Calculated properties

r²SCAN run on Si dangling bond (backed by one Ge, one O and one Si) with Sb in place of the Si near the interface of HfO2/SiO2 on Si0.75Ge0.25(001) strained to Si, 0.6 Å into the Si0.75Ge0.25 from interface 1, the upper (001) face of Si0.75Ge0.25 against SiO2 (remark: one site in one model; not checked against measurements) finished: passivation reaction energy (negative if exothermic) exchanging atoms with rhombohedral Sb and Si (Fermi level at mid-gap of Si0.75Ge0.25) = 0.20 eV
r²SCAN run on HfSiO4 (I41/amd), F on O's site next to a vacancy of O, charge -2, Cs symmetry finished: shortest F–Hf bond length at the defect = 2.071 angstrom, net integrated spin magnetization = 1 Bohr magnetons
r²SCAN on r²SCAN+rVV10 geometries run on amorphous-phase InGaZnO4, one H2 molecule, at one cell's lowest site, centred 2.01 Å from the nearest atom of the undisturbed glass, closest contact H to Zn 2.00 Å (remark: not checked against measurements; a learned potential made the glass; for the intact gas, which may also react with the glass) finished: solution energy (relative to the free gas, negative if bound) = 0.14 eV
RPBE run on fully strained (unrelaxed in-plane) epitaxial Mg layer on V(100) (remark: the same calculation in r2SCAN+rVV10 missed its lab check on wetting; the slab's magnetism may be an artefact) finished: energy change per atom on transferring metal from its unstrained bulk to monolayer 1 (negative when it wets) = -0.44 eV, incremental formation energy per atom of layer 2 vs. unstrained bulk metal = 0.09 eV, incremental formation energy per atom of layer 3 vs. unstrained bulk metal = 0.05 eV, areal energy cost of depositing the first monolayer from the bulk metal (negative if favorable) = -0.77 J m-2, mean adatom binding energy in the first ML, gas-phase atom reference (positive = bound) = 1.77 eV, ΔE_bury per atom (first ML beneath one substrate layer) = 1.63 eV
HSE06-D3(BJ)//r²SCAN+rVV10 run on surface-fluorinated bixbyite Y2O3(111) (F coverage: 3.1 atoms/nm²), reaction Y* + 3 F* + SiCl4(g) → Y vacancy + YF2Cl(g) + SiFCl3(g) at a top Y atom (originally bonded to 3 O and 3 F), 1.94 nm² cell (remark: r2SCAN+rVV10 missed its lab check on which materials etch) finished: net reaction energy per atom removed = 8.05 eV
r²SCAN ΔSCF on r²SCAN+rVV10 geometries run on SiO2(101) (α-cristobalite, single SiOH: 4.9 nm⁻²), C atom (in C13H17HfO4; bonded to 3 C and Hf) of the adsorbed product of the step O-Hf(MeCp)2(OMe)* + O3 → O-Hf(MeCp)(OMe)(MeCpO3)* (earlier: Hf(MeCp)2Me(OMe) binds at O-H and loses Me as CH4), coverage 0.61 per nm² (remark: not checked against measurements; the product may have lower forms) finished: core-level C 1s binding-energy shift (relative to C bonded to 3 C and Hf in gaseous Hf(MeCp)2Me(OMe)) = 0.56 eV, initial-state part of the C 1s shift (relative to C bonded to 3 C and Hf in gaseous Hf(MeCp)2Me(OMe)) = 1.07 eV, final-state (screening) part of the C 1s shift (relative to C bonded to 3 C and Hf in gaseous Hf(MeCp)2Me(OMe)) = -0.51 eV
transition-state theory on optB88-vdW//r²SCAN+rVV10 run on clean Cu(111), reaction C3H7Cl2Si* + H2 → C3H8Cl2Si + H* at a full inhibitor layer of trichloro(propyl)silane (bound by Si(nPr)Cl3 → SiC3H7Cl2* + Cl*; 2.0 per nm²), 1.48 nm² cell, gas at 10 Pa (remark: r2SCAN+rVV10 missed its lab check on layers' densities and losses) finished: log10 of the back-reaction rate constant in s⁻¹ at 250 °C = 6.4, Arrhenius activation energy for desorption of the gaseous product at 250 °C = 0.91 eV, base-10 logarithm of the product desorption rate constant in s⁻¹ at 250 °C = 8.2, base-10 logarithm of the reactive sticking coefficient, 250 °C = -9.5
HSE06+rVV10 on r²SCAN+rVV10 geometries run on Ir adatom on pristine freestanding monolayer h-BN (remark: the same calculation in r2SCAN+rVV10 missed its lab check) finished: depth of the deepest binding site below the free-atom energy (positive if bound) = 0.90 eV, energy at the penetration transition state, referenced to the free atom = 5.35 eV
LDA run on erbium-doped Hf0.5Zr0.5O2, monoclinic P21/c polymorph, 12.5% cation-site substitution, 3.12% of O sites vacant as compensation, stress-free, one quasi-random Hf14Zr14Er4O62 cell (remark: not checked against measurements) finished: shortest lattice parameter of the pseudocubic cell = 5.112 angstrom, median of the three pseudocubic lattice parameters = 5.169 angstrom, longest pseudocubic lattice constant = 5.257 angstrom
CCSD(T)//ωB97X-D3(BJ) run on gas-phase dissociation Ru(C4H6) → Ru + 1,3-C4H6, ligand: butadiene (remark: not checked against measurements; some of this molecule's thresholds have a large triples correction; an atom's spin-orbit lowering may be too small) finished: bond strength (BDE, 0 K) = 2.47 eV
HSE06 on r²SCAN+rVV10 geometries run on zinc blende AlN with Sc on 41.7% of the cation sites, stress-free, one quasi-random Al28Sc20N48 cell (remark: not checked against measurements) finished: valence-band maximum relative to that of the wurtzite phase, aligned at the anions = -0.20 eV, CBM relative to wurtzite CBM (aligned at the anions) = -0.69 eV
r²SCAN run on Pca21-phase Hf0.5Zr0.5O2 doped with 6.25% La and 3.12% Ti (cation-site basis) and containing 1.56% compensating O vacancies (O-site basis), stress-free, one quasi-random Zr15Hf14La2TiO63 cell, uniform polarization reversal with the polar and spacer layers swapping roles (remark: not checked against measurements) finished: ferroelectric switching energy barrier = 36.9 meV per formula unit, energy of the switched state referenced to the as-built state, dopants staying on the same sites = 1.0 meV per formula unit, spontaneous polarisation along c, taken as half the switched charge = 45.7 μC/cm²
r²SCAN+rVV10//rev-vdW-DF2 run on the reaction ScCp2Cl(g) + 2 [AlI3]2(g) + 7 H2(g) → Al3Sc(s) + AlCl(g) + 2 CpH(g) + 12 HI(g) (remark: this method missed its lab check, putting depositions too far uphill) finished: ΔE_elec of reaction = 17.10 eV, free energy change of the reaction at 200 °C, 1 bar of each gas = 12.99 eV, free energy change of the reaction at 300 °C, 1 bar of each gas = 12.21 eV, free energy change of the reaction at 400 °C, 1 bar of each gas = 11.45 eV
optB88-vdW//rev-vdW-DF2 run on an adlayer of atomic Cl on Si/Ti-terminated C54-TiSi2(131) (axes a < b < c), 1.11 nm² cell (remark: not checked against measurements; the surface itself rearranges; at best metastable in rev-vdW-DF2; a forced packing, past saturation) finished: average formation energy per adsorbate at a coverage of 11.8 nm⁻², relative to gas-phase Cl2 = -1.66 eV
PBE0-D3(BJ)/SMD//B3LYP-D4 run on NH2O⁻-induced splitting of the Si–N bond of the water-solvated silicon nitride cluster Si(OH)3-NHSiH3, 3 further explicit waters, etchant at 1 mol/L, associative path (remark: this method missed its lab check; ωB97M-V's Si-N barriers are far below those from measured etch rates) finished: Gibbs energy of activation at 25 °C taken as the largest increase from the reactants or any preceding minimum = 58.7 kJ/mol, log10 k (Eyring, per bond, k in s⁻¹, 25 °C, 1 M etchant) = 2.5
scalar-relativistic r²SCAN run on an isolated pair of neutral V and Fe atoms, lowest electronic state found finished: highest occupied molecular orbital (HOMO) energy at r = 1.1 Å = -3.03 eV, highest occupied molecular orbital (HOMO) energy at r = 1.2 Å = -2.89 eV, highest occupied molecular orbital (HOMO) energy at r = 1.3 Å = -2.77 eV, highest occupied molecular orbital (HOMO) energy at r = 1.4 Å = -2.61 eV, highest occupied molecular orbital (HOMO) energy at r = 1.5 Å = -2.78 eV, highest occupied molecular orbital (HOMO) energy at r = 1.6 Å = -2.73 eV
PBE0-D3(BJ)//ωB97X-D3(BJ) run on unimolecular decomposition of LuCl2(g) to LuCl(g) and Cl(g) (remark: not checked against measurements) finished: bond strength (BDE, 0 K) = 4.55 eV
r²SCAN run on amorphous In-Ga oxide (In:Ga = 1:2), In atom (neighbours O at 2.09, 2.15, 2.18 and 2.20 Å; nearest metal Ga at 3.23 Å; 1.9 Å from the defect) with the most spin in its sphere at an O vacancy (charge +1; the missing O was bonded to 1 In and 2 Ga; nearest metals In at 1.9 Å, Ga at 1.9 Å, Ga at 2.3 Å, Ga at 3.1 Å and Ga at 3.7 Å) (remark: not checked against measurements; a learned potential made the glass; this method's Ga and In couplings were 30 to 70% too small in two measured radicals; the isotropic part lacks core polarization; this form is never the stable one in HSE06) finished: ¹¹⁵In isotropic hyperfine coupling constant = 2241 MHz, smallest-magnitude principal value of the ¹¹⁵In hyperfine tensor = 2177 MHz, principal ¹¹⁵In hyperfine coupling constant of intermediate magnitude = 2183 MHz, largest-magnitude principal value of the ¹¹⁵In hyperfine tensor = 2363 MHz
ωB97M-V//ωB97X-D3(BJ) run on gaseous SiMe2(tBu), name: (tert-butyl)dimethylsilicon finished: Si 3p character of the orbital vacated on vertical ionization = 67 %, C 2p character of the orbital vacated on vertical ionization = 10 %, Si 3s character of the orbital vacated on vertical ionization = 10 %, H 1s character of the orbital vacated on vertical ionization = 8 %, RMS radius of the orbital vacated by vertical ionization = 1.8 angstrom
transition-state theory on PBE0-D3(BJ) run on the gas-phase reaction Ta(OEt)5 + H2O → Ta(OH)(OEt)4 + EtOH (remark: not checked against measurements; the saddle lies below the separated products; the reactants first form a complex; the barrier from the reactants' complex may be much higher) finished: log10 of the rate per molecule in s⁻¹ at a co-reactant partial pressure of 100 Pa and 200 °C = 3.2, log10 of the rate per molecule in s⁻¹ at a co-reactant partial pressure of 100 Pa and 300 °C = 3.0, log10 of the rate per molecule in s⁻¹ at a co-reactant partial pressure of 100 Pa and 400 °C = 2.8
r²SCAN + Landauer transport run on Σ83 (119)[1-10] symmetric tilt grain boundary in fluorite CoSi2 (remark: this method missed its lab check on pure metals' clean boundaries; a lower structure may exist; may not be converged) finished: resistance-area product = 1.28 fΩ m², mean electron reflection probability = 50.3 %, G/A (Landauer) = 0.3938 ×10¹⁵ S/m²
RPBE//r²SCAN+rVV10 run on clean Si(001)-2×1 with rebonded SB steps, reaction Si3H8(g) → SiH(SiH3)2* + H* (dissociative adsorption) at two neighbouring rebonded atoms at a step's foot (bare Si and bare Si), 4.73 nm² cell (remark: r2SCAN+rVV10 missed its lab check on barriers; a structure isn't fully relaxed; its electronic state is in doubt; other bonds change too; the steps were kept buckled, though a level form with spins is lower in some methods) finished: reverse activation barrier E_a(rev) = 1.85 eV
r²SCAN on HSE06 geometries run on HfZrO4 (Pc), Cu_{Hf}, polar orthorhombic phase, Hf and Zr in alternate (001) planes, charge +2, spin 3/2, about C1 symmetry, nucleus: O with 2 Hf at 2.08 to 2.16 Å, 1 Zr at 2.24 Å and 1 O at 2.31 Å, 5.03 Å from the atom with the most spin (remark: a lower, rearranged state exists) finished: eQV_zz/h at the ¹⁷O nucleus = -3.36 MHz, net unpaired spin inside the atomic Voronoi polyhedron = 0.280 electrons
DD-PBE0 on r²SCAN+rVV10 geometries run on anatase TiO2 with 2 Mg for Ti and 4 Ta for Ti in 12 formula units, lowest arrangement found, stress-free, space group P-1 (remark: not checked against measurements) finished: calculated energy band gap = 4.32 eV
GGA-PBEsol run on B19 MoIr (Pmma), r2SCAN structure, axes b < a < c finished: ballistic conductance per unit area across the (001) plane = 0.895 ×10¹⁵ S/m², ballistic conductance per unit area across the (100) plane = 1.11 ×10¹⁵ S/m², ballistic conductance per unit area across the (010) plane = 1.13 ×10¹⁵ S/m², ballistic conductance per unit area across the (110) plane = 1.17 ×10¹⁵ S/m², ballistic conductance per unit area across the (101) plane = 1.06 ×10¹⁵ S/m², ballistic conductance per unit area across the (011) plane = 1.10 ×10¹⁵ S/m²
RPBE//rev-vdW-DF2 run on PF3 adsorbed on CO-precovered Ru(0001) with 5.7 CO per nm², 1.59 nm² cell (remark: the same calculation in rev-vdW-DF2 missed its lab check on clean surfaces) finished: surface binding energy of the adsorbate, E_b (negative if bound) = -0.67 eV
r²SCAN run on alpha-TeO2 (P41212), F on O's site finished: Bader charge on F for defect charge state q = +1 = -0.74 e, Bader charge on F for defect charge state q = -1 = -0.79 e
ωB97M(2)//PBE0-D3(BJ) run on gas-phase reaction Ir(allyl)(cod) → Ir(allyl) + cod, cod: 1,5-cyclooctadiene (remark: not checked against measurements) finished: enthalpy of bond dissociation at 298 K = 408.8 kJ/mol
scalar-relativistic LDA run on isolated neutral Mn–Mn diatomic system, lowest electronic state found, head-on collision, by centre-of-mass energy (remark: not checked against measurements) finished: distance of closest approach at 1000 eV = 0.509 angstrom, distance of closest approach at 3000 eV = 0.3495 angstrom
RPBE//rev-vdW-DF2 run on adsorbed CHCHO on Ir(111) (remark: the same calculation in rev-vdW-DF2 missed its lab check) finished: formation energy relative to CH4(g), H2O(g) and H2(g) = 3.01 eV
LAK run on ZrBe2 (P6/mmm), r2SCAN structure (remark: the lattice has imaginary phonons at 295 K in one or more functionals) finished: ballistic conductance per unit area across the (0001) plane = 0.925 ×10¹⁵ S/m², ballistic conductance per unit area across the (10-10) plane = 0.666 ×10¹⁵ S/m², ballistic conductance per unit area across the (11-20) plane = 0.680 ×10¹⁵ S/m², ballistic conductance per unit area across the (10-11) plane = 0.841 ×10¹⁵ S/m²
r²SCAN run on amorphous In-Ga-Zn oxide (In:Ga:Zn = 1:3:2), Ga atom (neighbours O at 1.80, 1.83, 1.87 and 1.91 Å; nearest metal Zn at 3.05 Å; 4.17 Å from the defect) at an O vacancy (charge +1; the missing O was bonded to 1 In, 1 Ga and 1 Zn; nearest metals Ga at 1.7 Å, Zn at 2.0 Å, In at 2.5 Å, Ga at 3.1 Å and In at 3.5 Å) (remark: not checked against measurements; a learned potential made the glass; this method's Ga and In couplings were 30 to 70% too small in two measured radicals; the isotropic part lacks core polarization; this form is never the stable one in HSE06) finished: ⁶⁹Ga Fermi-contact hyperfine constant = 56.6 MHz, principal ⁶⁹Ga hyperfine coupling constant of smallest magnitude = 52.3 MHz, ⁶⁹Ga hyperfine principal value (intermediate in magnitude) = 52.6 MHz, principal value of A(⁶⁹Ga) with the largest magnitude = 65.0 MHz